Calculated properties

formula, symmetry, system, theory, remark, ionization energy [eV], measured
Cu2FeAlO4, P-3m1, "(11-20)-oriented surface, 4.2 Å film", GGA-PBEsol, doubtful, 4.29, -
Hf3S4Se2, P31m, "sheet, 2 layers", HSE06+D3, doubtful, 6.54, -
MoNCl3, P-1, "nanosheet, 2 layers", HISS, -, 9.15, -
In3P2As, P63mc, "(10-10)-oriented surface, 10.9 Å film", mBEEF, -, 5.37, -
ordered In0.2Ga0.8As0.8Sb0.2, Imm2, "(100)-oriented surface, 4.1 Å film", GGA-PBEsol, -, 4.90, -
Pt3NiO8, -, "neutral oxygen vacancy defect (next to 1 Ni and 2 Pt) in a sheet, 36-atom cell", HISS, -, 8.74, -
PtGeS, Pca21, "(100)-oriented surface, 5.9 Å film", GGA-PBEsol, -, 5.75, -
BiAsSe3, -, "neutral selenium vacancy defect (next to 3 Bi) in a sheet, 45-atom cell", WC, -, 5.22, -
Fr2TlRhF6, Fm-3m, "(110)-oriented surface, 9.8 Å film", r2SCAN+SOC, -, 5.00, -
half-Heusler TiRhSb, -, "(110)-oriented surface, 10.7 Å film", DFT-LDA, -, 4.50, -
KNaCd2Sb2, P-3m1, "(11-20) surface, 4.8 Å film", HSE, -, 4.04, -
ScOCl, -, "tellurium substituting for chlorine in a sheet, 1 in 8", r²SCAN, doubtful, 6.60, -
In5NP2As2, Cm, "(010) surface, 8.2 Å film", HISS, -, 5.77, -
Ga2Al3Sb5, I-4m2, "(100) surface, 8.7 Å film", HISS, -, 5.37, -
HgS, Pmn21, "(100)-oriented surface, 15.3 Å film", DFT-LDA, -, 5.70, HgS (phase not stated): ionisation energy 5.9 eV (photoelectric threshold)
Si2CSn, Fmm2, "(100)-oriented surface, 12.8 Å film", GGA-PBEsol, -, 4.81, -
KNaZnO2, C2/c, "(110)-oriented surface, 9.7 Å film", GGA-PBEsol, -, 3.03, -
TeSe, P212121, "(001)-oriented surface, 11.2 Å film", AM05, -, 4.61, -
YCuP, I41md, "(110)-oriented surface, 5.5 Å film", r²SCAN, -, 3.45, -
SnO2, Fd-3m, "(001)-oriented surface, 9.0 Å film", GGA-PBEsol, -, 6.39, SnO2 (P42/mnm): ionisation energy 8.6 eV
NaMgCuF6, P312, "(11-20)-oriented surface, 7.7 Å film", r2SCAN+rVV10, "doubtful: the run may have ended in a false, metastable or unconverged electronic or spin state", 8.70, -
ordered Ga1.5Al0.5NAs, Cm, "(010)-oriented surface, 5.3 Å film", DFT-LDA, -, 5.19, -
Ga2AlAs3, P31m, "(10-10)-oriented surface, 6.0 Å film", HSE, -, 5.81, -
Ti2Pd2GaBi, I-42d, "(110)-oriented surface, 4.3 Å film", TASK, -, 3.93, -